Relaxed structures from a DFT study of interstitial O near the interface of Al2O3 on Ga-terminated GaAs(001)

They can include metastable forms and reference structures, such as a clean host or a free molecule. Learned potentials proposed many of the starting structures, and made any amorphous part.

A periodic cell (Al112As96Ga112H4O191, charge -1, net moment 1 μB), relaxed in HSE06:
515
Lattice="11.3358 11.3358 0 -11.3358 11.3358 0 -0.0466 0.1965 31.2178" pbc="T T T"
Ga 8.655 8.692 0.149
Ga -2.759 8.76 0.126
Ga -8.757 8.859 0.203
Ga 8.188 14.106 0.217
Ga 0.176 11.184 0.33
Ga -11.223 11.296 0.255
Ga -3.151 14.128 0.258
O 1.734 15.408 0.251
Ga 5.804 16.858 0.299
Ga -5.643 16.794 0.354
Ga 5.24 11.744 0.511
Ga -6.04 11.843 0.464
Ga 2.913 3.105 0.652
Ga 2.871 14.224 0.972
As -1.482 4.439 1.353
As 7.026 7.268 1.447
As -1.499 15.648 1.392
As -4.317 7.324 1.481
As 1.266 18.521 1.455
As 4.01 9.95 1.606
As 1.362 1.552 1.694
As -1.423 10.011 1.749
As -7.242 10.117 1.678
As 9.902 10.082 1.712
As 6.979 12.824 1.84
As 1.369 12.636 1.926
As -4.336 12.813 1.871
As 4.378 15.786 1.934
As 4.363 4.388 2.045
As 1.593 7.391 2.062
Ga -2.868 5.835 2.901
Ga -2.882 17.107 2.888
Ga -0.067 3.071 2.952
Ga -5.758 8.662 3.004
Ga 5.612 8.705 2.957
Ga -0.086 14.295 2.973
Ga 2.701 17.201 3.004
Ga -0.03 19.908 3.031
Ga -2.851 11.387 3.182
Ga 8.478 11.431 3.169
Ga -8.578 11.515 3.163
Ga 2.91 5.826 3.334
Ga -0.059 8.651 3.276
Ga 2.885 11.32 3.259
Ga 5.729 14.327 3.311
Ga -5.594 14.285 3.366
As -7.181 7.259 4.448
As 1.345 15.704 4.431
As -1.477 18.49 4.423
As -1.447 1.633 4.459
As 1.355 4.368 4.529
As -4.178 4.482 4.541
As -1.504 7.15 4.518
As -9.992 10.032 4.495
As -4.329 9.988 4.527
As 7.041 10.001 4.519
As -1.464 12.911 4.511
As 4.335 7.31 4.599
As -7.131 12.863 4.617
As 4.235 12.872 4.604
As -4.164 15.789 4.576
As 1.388 10.036 4.684
Ga -0.053 0.155 5.882
Ga -2.832 2.999 5.949
Ga -5.733 5.843 5.877
Ga -2.906 8.58 5.947
Ga 8.476 8.575 5.901
Ga -8.553 8.655 5.923
Ga 2.763 14.314 5.923
Ga -0.054 17.111 5.882
Ga 2.766 2.957 5.981
Ga -0.05 5.781 5.955
Ga 5.696 5.824 5.975
Ga 2.828 8.613 6.028
Ga -5.707 11.43 5.982
Ga 5.662 11.447 5.974
Ga -0.049 11.511 5.971
Ga -2.831 14.307 5.976
As 4.227 4.393 7.345
As -1.469 10.036 7.335
As 9.884 10.043 7.301
As 4.211 15.739 7.312
As 1.362 18.546 7.315
As 1.355 1.516 7.375
As -1.443 4.373 7.4
As -4.332 7.197 7.378
As 1.376 7.189 7.385
As 7.086 7.215 7.41
As -7.139 10.027 7.383
As 4.236 10.054 7.41
As -4.283 12.885 7.362
As 1.375 12.9 7.39
As 7.076 12.902 7.352
As -1.424 15.714 7.381
Ga 8.488 11.454 8.744
Ga 2.798 17.149 8.739
Ga -0.052 2.933 8.799
Ga -2.9 5.774 8.788
Ga 2.813 5.787 8.782
Ga -5.726 8.622 8.805
Ga -0.045 8.637 8.78
Ga 5.647 8.63 8.811
Ga -8.553 11.441 8.798
Ga -2.866 11.451 8.761
Ga 2.796 11.462 8.801
Ga -5.716 14.296 8.777
Ga -0.045 14.296 8.809
Ga 5.618 14.311 8.751
Ga -2.854 17.106 8.807
Ga -0.038 19.975 8.754
As -4.309 4.359 10.221
As 1.387 4.357 10.162
As -7.154 7.217 10.214
As -1.482 7.214 10.18
As 4.204 7.221 10.214
As -9.962 10.023 10.232
As -4.279 10.049 10.179
As 1.379 10.036 10.229
As 7.081 10.061 10.182
As -1.463 12.848 10.212
As 9.874 12.839 10.218
As -7.123 12.863 10.191
As 4.224 12.883 10.189
As -4.294 15.694 10.222
As 1.395 15.723 10.157
As -1.455 18.56 10.188
Ga -0.028 5.789 11.546
Ga 2.766 2.934 11.582
Ga -5.719 5.814 11.62
Ga 5.629 5.813 11.622
Ga -2.89 8.629 11.613
Ga 8.46 8.633 11.616
Ga -5.685 11.449 11.602
Ga 5.66 11.46 11.596
Ga -2.913 14.224 11.638
Ga 8.419 14.224 11.634
Ga 2.77 14.286 11.573
Ga -0.014 17.139 11.56
Ga -0.033 0.115 11.66
Ga -8.552 8.613 11.69
Ga 2.79 8.616 11.68
Ga -0.035 11.457 11.655
As -1.423 4.334 12.927
As -1.419 15.675 12.925
As 4.163 4.37 12.957
As 1.341 7.146 13.048
As -4.34 7.276 13.047
As 7.006 7.279 13.046
As -7.068 10.059 13.046
As 4.272 10.064 13.034
As 4.16 15.709 12.964
As 1.392 1.551 13.063
As -1.445 9.997 13.053
As 9.896 9.998 13.065
As -4.329 12.819 13.112
As 7.01 12.822 13.115
As 1.393 12.895 13.052
As 1.345 18.487 13.07
Ga -2.837 5.778 14.246
Ga -2.832 17.115 14.248
Ga -0.045 3.002 14.45
Ga 2.893 11.51 14.439
Ga -5.841 14.306 14.412
Ga -0.046 14.34 14.444
Ga 5.495 14.304 14.412
Ga 2.791 5.725 14.452
Ga -0.02 8.599 14.499
Ga -2.888 11.333 14.499
Ga 8.45 11.336 14.506
Ga -8.439 11.513 14.451
Ga 2.792 17.059 14.463
Ga -0.018 19.941 14.514
Ga -5.778 8.633 14.594
Ga 5.562 8.639 14.585
As -4.338 4.465 15.583
As -4.337 15.802 15.582
As -1.486 7.056 15.833
As -9.743 9.976 15.795
As 1.593 9.966 15.782
As -1.452 12.844 15.803
As 9.885 12.847 15.811
As -1.489 18.397 15.839
As 4.011 7.237 15.882
As 4.009 18.569 15.895
As 1.379 4.327 15.969
As -7.216 13.007 16.004
As 4.12 12.996 15.995
As 1.373 15.662 15.967
As -4.237 9.967 16.085
As 7.097 9.967 16.086
Ga -3.114 14.239 16.895
Ga 8.22 14.241 16.899
Ga -5.718 5.846 17.04
Ga 5.614 5.849 17.037
Ga -11.102 11.541 16.991
Ga 0.232 11.53 16.977
Ga -5.517 11.744 17.227
Ga 5.816 11.74 17.231
Ga 0.168 5.975 17.342
Ga -3.13 8.03 17.349
Ga 0.168 17.32 17.34
Ga -3.136 19.367 17.355
Ga 2.383 2.734 17.638
Ga 2.384 14.055 17.614
Ga 2.64 8.591 17.707
Ga 2.634 19.939 17.708
O 0.905 7.681 17.916
O -4.332 13.118 17.886
O 6.997 13.118 17.886
O 0.901 19.026 17.92
O -4.676 7.179 17.957
O 6.659 7.174 17.962
H -6.331 16.129 18.026
H 5.016 16.114 18.028
O -10.041 12.58 18.209
O 1.299 12.565 18.191
O -0.157 10.403 18.428
O -0.164 21.749 18.436
O -2.636 3.693 18.469
O -2.629 15.027 18.464
O -7.035 8.392 18.649
O 4.304 8.373 18.652
O -6.539 11.235 18.689
O 4.792 11.224 18.691
Al -0.233 8.699 18.821
Al -0.24 20.045 18.823
O -0.082 5.064 18.93
O -1.909 8.004 18.862
O -0.08 16.409 18.929
O -1.916 19.349 18.867
O 2.825 3.888 19.039
O 2.83 15.212 19.01
O -9.013 9.993 19.231
O 2.332 9.975 19.219
Al -5.533 7.614 19.548
Al -3.792 13.771 19.501
Al 7.539 13.766 19.502
Al 5.801 7.604 19.557
Al -10.222 11.296 19.578
Al 1.124 11.279 19.557
Al -1.313 3.868 19.694
Al -1.309 15.205 19.687
Al -7.306 9.748 19.796
Al 4.038 9.732 19.799
Al -6.128 12.127 20.11
Al 5.202 12.113 20.114
O -4.956 15.104 20.083
O 6.369 15.105 20.077
Al -6.977 15.383 20.142
Al 4.373 15.368 20.098
Al 1.377 16.078 20.139
Al 1.369 4.749 20.163
O 4.908 17.382 20.228
O 4.903 6.031 20.254
O 1.873 6.595 20.306
O -4.418 12.086 20.316
O 6.912 12.082 20.312
O -2.206 13.635 20.312
O 9.128 13.627 20.306
O 1.875 17.922 20.296
O 0.33 3.167 20.382
O -4.007 6.901 20.401
O -5.274 9.301 20.43
O 6.064 9.298 20.423
O 0.338 14.494 20.353
O -4.004 18.23 20.401
Al -2.469 7.682 20.576
O -0.018 8.598 20.594
Al -2.466 19.012 20.583
O -0.026 19.924 20.594
O -6.991 13.561 20.708
O 4.342 13.551 20.701
Al -4.127 5.191 20.81
O -0.442 11.272 20.771
O 10.891 11.258 20.781
Al -4.111 16.52 20.809
O -2.314 4.908 20.859
O -2.297 16.243 20.858
O -9.495 12.234 21.03
O 1.852 12.207 21.003
Al 3.449 6.675 21.079
O -2.609 9.364 21.092
O 8.725 9.351 21.119
Al 3.458 18.023 21.052
O -7.499 8.435 21.161
O 3.846 8.423 21.166
Al -4.016 10.492 21.199
Al 7.316 10.486 21.199
O -7.06 11.014 21.172
O 4.275 11.003 21.185
O 3.049 4.654 21.331
O 3.069 15.973 21.285
Al 0.563 7.074 21.426
Al 9.731 12.443 21.351
Al -1.603 12.45 21.351
Al 0.56 18.396 21.416
O 0.278 5.299 21.649
Al -0.947 9.794 21.588
Al -0.944 21.119 21.601
Al 0.888 2.222 21.718
Al 0.891 13.527 21.67
O 0.299 16.614 21.653
Al -7.95 12.501 21.821
Al 3.381 12.5 21.827
O -1.462 7.141 22.036
O -1.45 18.457 22.04
O -2.77 11.558 22.22
O 8.546 11.564 22.213
Al 5.002 9.245 22.274
Al -6.319 9.251 22.259
Al -1.371 5.261 22.386
Al -1.352 16.584 22.391
O -4.606 5.184 22.524
O -4.577 16.523 22.523
O -0.591 1.817 22.622
O -0.573 13.163 22.619
O -4.872 10.309 22.832
O 6.457 10.305 22.835
O 2.153 14.053 22.826
O 2.125 2.778 22.877
O 3.53 17.884 22.918
O 3.528 6.549 22.951
O 1.044 7.664 23.04
O -5.308 7.85 23.033
O 6.034 7.854 23.035
Al 2.96 15.799 23.041
O 1.037 19.006 23.019
Al 2.938 4.517 23.122
O -2.336 3.835 23.296
Al -5.967 6.165 23.335
Al 5.386 6.162 23.328
O -0.594 9.667 23.316
O -4.659 13.419 23.251
O 6.646 13.426 23.263
O -2.311 15.167 23.296
O -0.595 21.009 23.333
O -7.356 12.164 23.446
O 3.968 12.161 23.463
Al -4.101 15.104 23.494
Al 7.213 15.11 23.509
O -7.622 9.394 23.598
O 3.705 9.372 23.622
O -6.712 15.704 23.605
O 4.604 15.7 23.631
Al 7.64 11.677 23.744
Al -0.697 7.615 23.822
Al -3.671 11.653 23.753
Al -0.7 18.943 23.827
Al 2.628 19.255 23.801
Al 2.623 7.881 23.87
Al -1.513 2.443 23.996
O -0.73 5.825 24.001
Al -1.501 13.774 23.999
O -0.715 17.144 24.021
Al -4.202 8.825 24.088
Al 7.133 8.862 24.074
O -9.839 12.004 24.277
O 1.471 11.99 24.283
Al -5.996 12.907 24.256
Al 5.315 12.93 24.286
O -3.091 10.153 24.547
Al 0.36 10.632 24.48
Al -8.272 10.886 24.456
Al 3.059 10.866 24.462
Al 0.379 21.999 24.47
O 8.235 10.188 24.558
Al 1.524 13.876 24.616
O 1.993 15.76 24.554
Al 1.541 2.607 24.663
O 2.016 4.474 24.68
O -2.584 7.778 24.673
O -2.55 19.151 24.652
O -2.579 12.709 24.833
O 8.742 12.71 24.823
O -0.189 3.073 24.92
O 1.742 9.655 25.024
O -0.188 14.395 24.961
O 1.748 20.991 24.999
O -6.046 6.266 25.084
O 5.326 6.256 25.076
O -4.49 15.526 25.138
O -4.906 11.798 25.195
O 6.398 11.804 25.2
O 6.796 15.522 25.153
Al -0.44 4.788 25.345
Al -6.295 15.743 25.374
Al 4.998 15.771 25.421
Al -0.45 16.121 25.39
Al -1.877 9.345 25.508
O -6.636 13.936 25.486
O 4.651 13.962 25.52
O 2.309 18.504 25.466
Al -1.862 20.717 25.484
O 2.308 7.161 25.554
O -0.342 8.165 25.565
O -5.226 8.927 25.613
O 6.118 8.951 25.608
O -0.332 19.467 25.582
O -0.762 10.757 25.819
O -0.732 22.092 25.817
O -7.343 11.366 25.923
O 3.968 11.374 25.932
Al 2.232 16.786 26.004
Al 1.32 19.782 26.233
O -1.974 5.087 26.257
Al 2.247 5.476 26.349
Al -5.489 7.31 26.346
Al 5.916 7.318 26.303
Al 1.3 8.444 26.26
O -1.916 16.451 26.332
O 2.027 2.269 26.388
Al -5.689 10.5 26.355
Al 5.622 10.499 26.381
Al 7.772 12.424 26.398
Al -3.56 12.487 26.409
O 2.009 13.612 26.378
Al -2.394 7.03 26.474
Al -2.317 18.433 26.481
O 3.831 4.739 26.614
Al 3.685 13.035 26.607
Al -7.63 13.053 26.593
O 3.728 16.186 26.634
Al -3.74 4.513 26.715
Al -3.715 15.92 26.704
O 0.627 16.551 26.735
O 0.523 5.184 26.75
O -4.016 6.463 26.825
O -3.939 17.84 26.773
O 7.864 14.048 27.013
O -3.422 14.116 27.023
O -2.518 8.856 27.079
O -2.449 20.232 27.081
Al -0.831 11.086 27.542
O -6.744 7.216 27.576
O 4.727 7.25 27.569
Al 10.534 11.057 27.551
O 6.675 11.437 27.592
O -4.659 11.484 27.595
O -5.277 15.9 27.732
O 2.091 20.338 27.742
Al 0.879 2.267 27.842
O 2.064 9.029 27.761
O -6.476 9.802 27.838
O 4.775 9.819 27.845
O -2.28 12.032 27.797
O 9.052 11.968 27.792
Al 0.842 13.627 27.777
O 5.997 15.831 27.772
O -0.71 3.044 27.892
Al -0.971 5.063 27.983
O -1.393 6.861 27.957
O -10.631 11.832 27.996
O 0.66 11.885 28.019
O -0.677 14.503 27.999
O -1.378 18.241 27.997
Al 4.433 5.558 28.133
Al -0.937 16.501 28.087
O -6.939 12.97 28.185
O 4.321 12.964 28.223
Al 4.479 16.857 28.244
O 2.617 5.893 28.288
Al -2.347 2.58 28.373
Al -7.591 8.532 28.386
Al 3.716 8.471 28.355
Al -2.345 14.016 28.417
O -0.374 9.673 28.454
O -0.326 21.002 28.505
O -2.777 4.465 28.627
Al -1.723 8.516 28.697
Al -6.465 11.29 28.744
O -2.771 15.854 28.726
Al 4.76 11.261 28.806
Al -1.679 19.87 28.756
Al 1.384 10.348 28.898
Al -9.898 10.355 28.89
O 1.895 2.703 29.14
O 1.842 14.156 29.122
O 3.019 16.686 29.113
Al -4.414 4.848 29.24
Al 7.66 11.422 29.195
Al -3.644 11.497 29.202
O -8.255 11.23 29.277
O 2.963 11.283 29.315
Al -4.49 16.137 29.273
O -0.096 5.07 29.53
Al -8.166 13.002 29.496
Al 3.116 13.04 29.544
O 0.088 16.665 29.583
Al 1.642 5.55 29.697
O 5.363 5.762 29.741
O -5.67 6.018 29.705
O 8.405 9.817 29.7
O -2.932 9.913 29.709
Al 1.7 15.893 29.795
O -3.052 13.223 29.875
O 8.269 13.173 29.857
O 3.538 8.391 30.048
O -7.829 8.445 30.062
O 5.983 11.42 30.075
O -5.305 11.461 30.07
H -0.647 0.929 30.328
O 1.004 7.077 30.442
O -1.801 7.715 30.37
H -0.524 12.246 30.425
O -1.554 19.057 30.467
O 1.107 10.027 30.656
O 1.184 21.52 30.682
Ga -0.662 6.31 30.825
O 2.503 4.75 30.921
O -4.408 15.625 30.943
O 6.957 15.615 30.9
O -7.324 13.323 31
Ga 2.102 8.474 31.113
O 3.94 13.293 31.053
Ga -0.474 17.605 31.127
